We ran r2SCAN+rVV10, averaged at 300 K on Cd2ZnTeO6 (R3) and found that its direction-averaged hole mass is 4.61 m0. We ran r2SCAN+rVV10, averaged at 300 K on wurtzite GaAs (P63mc) and found that its direction-averaged hole mass is 0.54 m0. Measurements on GaAs (zinc blende, F-43m) find a hole mass of 0.5 m_e. When LiZn2InS4 (#121) is calculated with a calculation of effective masses (r2SCAN on HSE06's structure, without spin-orbit coupling), the direction-averaged hole mass is 0.95 m0, the electron DOS mass is 0.25 m0, the electron effective mass in the lightest direction is 0.26 m0, the m*e along the heaviest axis is 0.27 m0, the vertical energy gap from the conduction band edge to the next band up is 1.30 eV and the hole density-of-states effective mass is 2.71 m0. When AgTaO3 (R-3c) is calculated with r2SCAN+rVV10, averaged at 300 K, the direction-averaged hole mass is 2.568 m0. We ran r2SCAN, averaged at 300 K on SnWO4 (#15) and found that its direction-averaged hole mass is 1.13 m0. We ran r2SCAN+D4, averaged at 300 K on Sb3AsO2S4 (#2) and found that its direction-averaged hole mass is 1.30 m0. We ran r2SCAN+rVV10, averaged at 300 K on Mg2PbBi2 (#164) and found that its direction-averaged hole mass is 0.33 m0. When CsMnAuTe2 (#67) is calculated with r2SCAN+rVV10, averaged at 300 K, the direction-averaged hole mass is 1.47 m0. We ran a calculation of effective masses (r2SCAN on HSE06's structure, without spin-orbit coupling) on CaCdSn2O6 (R3) and found that its direction-averaged hole mass is 3.65 m0, its electron DOS mass is 0.28 m0, its electron effective mass in the lightest direction is 0.28 m0, its m*e along the heaviest axis is 0.31 m0, its vertical energy gap from the conduction band edge to the next band up is 4.28 eV and its hole density-of-states effective mass is 6.76 m0. We ran r2SCAN+rVV10, averaged at 300 K on La2GeI2 (#164) and found that its direction-averaged hole mass is 1.26 m0. We ran r2SCAN+rVV10, averaged at 300 K on WOBr4 (I4) and found that its direction-averaged hole mass is 2.95 m0. We ran r2SCAN, averaged at 300 K on Zn2(SO4)S (P21) and found that its direction-averaged hole mass is 3.04 m0. When ordered Ga0.5Al0.5N (#33) is calculated with r2SCAN, averaged at 300 K, the direction-averaged hole mass is 1.39 m0. We ran r2SCAN+rVV10, averaged at 300 K on MgAl2S4 (R-3m) and found that its direction-averaged hole mass is 2.35 m0. When GaSbO4 (#109) is calculated with a calculation of effective masses (r2SCAN on HSE06's structure, without spin-orbit coupling), the direction-averaged hole mass is 1.57 m0, the electron DOS mass is 0.26 m0, the electron effective mass in the lightest direction is 0.24 m0, the m*e along the heaviest axis is 0.28 m0, the vertical energy gap from the conduction band edge to the next band up is 3.34 eV and the hole density-of-states effective mass is 1.52 m0. We ran r2SCAN+D4, averaged at 300 K on Hg2UO4 (#10) and found that its direction-averaged hole mass is 2.55 m0.